Compound & System & Functional & Remark & Result \\
\hline
elementary step HCOOH* → HCOO* + H* on CO-covered Ru(0001) with 9.8 preadsorbed CO per nm² & in-plane cell area 1.02 nm² & harmonic transition-state theory on optB88-vdW//rev-vdW-DF2 & the same calculation in rev-vdW-DF2 missed its lab check on clean surfaces' barriers; any barrier to entering the layer is left out & log₁₀ of the reaction probability per gas-surface collision at 300 °C, without blocking by the layer -0.1 \\
elementary step Si$_2$H$_6$* → SiH$_3$SiH$_2$* + H* on N(CH$_3$)$_2$-covered Mo(110) with 4.5 preadsorbed N(CH$_3$)$_2$ per nm² & in-plane cell area 1.12 nm² & harmonic transition-state theory on rev-vdW-DF2 & this method missed its lab check on clean surfaces' barriers; the saddle is mainly another motion than the bond's breaking & log₁₀ of the reaction probability per gas-surface collision at 300 °C, without blocking by the layer -9.6 \\
the reaction N2* → 2 N* on Si-terminated tetragonal MoSi2(112) precovered with 16.9 Si per nm² & 1.24 nm² cell & harmonic transition-state theory on RPBE//rev-vdW-DF2 & the layer has a lower arrangement that the search missed; the surface itself rearranges; counts from the reactant's rearranged layer & log10 of the reactive uptake coefficient per gas-surface collision at T = 300 °C -13.6 \\
O$_2$* → 2 O* on EtCp/Rh(111) at 1.9 EtCp nm⁻² & in-plane cell area 1.57 nm² & harmonic transition-state theory on r²SCAN+rVV10//rev-vdW-DF2 & the same calculation in rev-vdW-DF2 missed its lab check on clean surfaces' barriers; any barrier to entering the layer is left out; the slab's lower magnetic state isn't used & log₁₀ of the reaction probability per gas-surface collision at 300 °C, without blocking by the layer 0.0 \\
reaction Al(CH3)2Cl* → Al(CH3)Cl* + CH3* on Al/Co-terminated CoAl(110) precovered with 1.9 (EtCp) per nm² & in-plane cell area 1.6 nm² & harmonic transition-state theory on RPBE//rev-vdW-DF2 & may be too fast, as any rise to the separated fragments isn't counted & log₁₀ of the reaction probability per gas-surface collision at 300 °C, without blocking by the layer -9.8 \\
the reaction Al(C2H5)3* → Al(C2H5)2* + C2H5* on Al-terminated θ-CuAl2(001) precovered with 1.1 dmap per nm² & 1.83 nm² cell, dmap: 1-dimethylamino-2-propoxide & harmonic transition-state theory on optB88-vdW//rev-vdW-DF2 & the same calculation in rev-vdW-DF2 missed its lab check on clean surfaces' barriers; the saddle has no imaginary mode on a rigid slab; the saddle is mainly another motion than the bond's breaking; may be too fast, as any rise to the separated fragments isn't counted & log₁₀ of the reaction probability per gas-surface collision at 300 °C, without blocking by the layer 0.0 \\
*SiF$_4$ → *SiF$_3$ + *F on Ir(211) predosed with silicon to 16.4 atoms nm⁻² & in-plane cell area 1.09 nm² & harmonic transition-state theory on r²SCAN+rVV10//rev-vdW-DF2 & the same calculation in rev-vdW-DF2 missed its lab check on clean surfaces' barriers; the layer is metastable & log10 of the reactive uptake coefficient per gas-surface collision at T = 300 °C -7.7 \\
the reaction AlFI2* → AlFI* + I* on Al/Rh-terminated RhAl(110) & - & harmonic transition-state theory on optB88-vdW//rev-vdW-DF2 & the same calculation in rev-vdW-DF2 missed its lab check on barriers & log10 of the reactive uptake coefficient per gas-surface collision at T = 300 °C 0.0 \\